According to LAK on r²SCAN geometries, a Zn atom (bonded to 5 O; to 4 O without the defect; 2.65 Å from the defect) at interstitial H (charge -1; as a hydroxyl; nearest metals Ga at 2.6 Å, Zn at 2.6 Å, Zn at 2.7 Å, In at 3.0 Å and Ga at 3.2 Å) in amorphous InGaZnO4 (remark: such values missed their lab check; a learned potential made the glass; it may ionize in a larger cell; metals trap two of the electrons, and in HSE06 such forms are almost never as stable as charge +1; includes a lasting rearrangement of the glass) has a C_Q(⁶⁷Zn) of 29.4 MHz.

According to LAK on r²SCAN geometries, a Zn atom (bonded to 4 O; 3.39 Å from the defect) at an O vacancy holding one H (charge +1; as H on metal; the missing O was bonded to 1 In, 1 Ga and 2 Zn; nearest metals Ga at 1.9 Å, Zn at 2.0 Å, In at 2.5 Å, Zn at 2.6 Å and Zn at 3.3 Å) in amorphous In-Ga-Zn oxide (In:Ga:Zn = 1:1:4) (remark: such values missed their lab check; a learned potential made the glass) has a C_Q(⁶⁷Zn) of 25.5 MHz.